Calculated properties

| Crystal | Space group | System | experimental value | Theory | Remark | Result |
|---|---|---|---|---|---|---|
| Cr15Sb | I41/amd | two solute atoms far from each other | - | vdW-DF-cx | - | density of states within about 0.4 eV of the Fermi energy 0.966 states/eV per atom |
| wurtzite cadmium oxide | P63mc | - | CdO (Fm-3m): optical gap = 2.5 eV | r2SCAN meta-GGA | - | theoretical bandgap 0.16 eV |
| ZrTaSi | I4/mmm | (001) surface, 14.6 Å film | - | HSE03 | doubtful: it includes the strain energy of another functional's geometry | surface energy σ 1.91 J/m2 |
| YPt2Si | Pnma | - | - | DFT (PBEsol) | - | average volume per atom 17.1 Å^3/atom |
| Fe3B7O13Cl | R3c | - | - | B1WC | doubtful | theoretical largest spacing between adjacent energy levels near the Fermi level 3.110 eV |
| YZrSb | I4/mmm | - | - | r2SCAN meta-GGA | - | average volume per atom 25.4 Å^3/atom |
| Nb2Mo3N5 | P-6m2 | C_N center (site 3 of 3), 1 in every 20 substituted | - | OFR2 | - | density of states within about 0.4 eV of the Fermi energy 0.431 states/eV per atom |
| WMo | - | (111) film, about 7 Å thick, with Ta for the outermost W | - | DFT (PBEsol) | - | density of states within about 0.2 eV of the Fermi energy 0.738 states/eV per atom |
| SiSbSe3 | R-3 | two-dimensional (2D) nanosheet, 2 ML | - | r2SCAN+D3(BJ) | - | electron effective mass m* 0.16 m₀ |
| hexagonal YGaO3 | P63cm | Cu_Ga center, 1 in every 6 substituted | - | HSE06 hybrid DFT | - | unit-cell edge length a 6.074 Å; c lattice constant 11.49 Å; mean distance between the dopant and its 5 nearest neighbours 1.982 Å; relative change in volume per atom -0.091 % |
| Pt5P2 | C2/c | (001) facet, 11.0 Å thick layer | - | r2SCAN+SOC | - | density of states within about 0.2 eV of the Fermi energy 0.443 states/eV per atom |
| ordered Ge0.25Si0.75 | Pmm2 | Va_Si (q = 0) center (next to 1 Ge and 3 Si), in the germanium-rich limit, using a cell of 32 atoms | - | optB86b-vdW | doubtful: it includes the strain energy of another functional's geometry | formation energy 3.20 eV |